{"compound": "rhombohedral Ca2LaN2", "space_group": "R-3m, no. 166", "system": "La_Ca^0, 35 atoms per supercell, pure elements as reference", "method": "HSE06+D3(BJ)", "remark": "doubtful: it includes the strain energy of another functional's geometry", "formation energy [eV]": -0.90}
{"compound": "rutile SnO2", "experiment": "band gap = 3.6 eV (bulk)", "method": "GW (G0W0 from r²SCAN)", "calculated widest gap in the density of states around EF [eV]": 2.970, "calculated occupied-unoccupied gap [eV]": 2.970}
{"compound": "AgTl2VCl6", "system": "film with its surfaces parallel to the (10-10) planes, ~12 Å thick, indexed on the ordered crystal's axes, outermost Cl replaced by Br", "method": "DFT-r2SCAN", "ionization potential [eV]": 5.76}
{"compound": "Cd2HgS2Te", "space_group": "I-4m2", "system": "(100) surface, 6.5 Å film", "method": "sX-LDA", "calculated electronic band gap [eV]": 1.32}